TiTaN in P4/nmm was studied in r2SCAN, where its bulk modulus equals 246 GPa.
Within r2SCAN, antiperovskite La$_{3}$InN in Pm-3m is found to have a bulk modulus of 70 GPa.
Within r2SCAN, Y3In5O12 in Ia-3d is found to have a bulk modulus of 141 GPa.
Within r2SCAN, Ta$_{4}$Fe$_{2}$N in Fd-3m is found to have a bulk modulus of 240 GPa.
Within r²SCAN+rVV10, Cd2Zn2TeSe3 in C2 is found to have a bulk modulus of 57 GPa.
MoMn$_{3}$B$_{4}$ in Pm was studied in r2SCAN, where its bulk modulus equals 243 GPa.
Within r2SCAN, Ag$_{3}$BiTe$_{3}$ in R-3 is found to have a bulk modulus of 34 GPa.
Within r2SCAN, Gd$_{2}$AgTl in Fm-3m is found to have a bulk modulus of 65 GPa.
Within r2SCAN, fluorite CdF$_{2}$ is found to have a bulk modulus of 113 GPa. As measured, CdF2 (Fm-3m) has a bulk modulus of 100.56 GPa (fluorite, 295 K, isothermal, ultrasonic pulse).
BaMg$_{2}$Bi$_{2}$ in P-3m1 was studied in r2SCAN, where its bulk modulus equals 35 GPa.
Cu2BeGeSe4 in I-4 was studied in r2SCAN, where its bulk modulus equals 72 GPa.
Within r2SCAN, BaMn$_{2}$O$_{3}$ in Immm is found to have a bulk modulus of 114 GPa.
Ti$_{4}$In$_{2}$C in I4$_{1}$/amd was studied in r2SCAN, where its bulk modulus equals 129 GPa.
arsenopyrite-type RuSbS was studied in r²SCAN+rVV10, where its bulk modulus equals 148 GPa.
Rb6Na2MnW6O24·12H2O in R-3m was studied in r²SCAN+U+rVV10, where its bulk modulus equals 40 GPa.
Within r2SCAN, HfWSi in Pnma is found to have a bulk modulus of 211 GPa.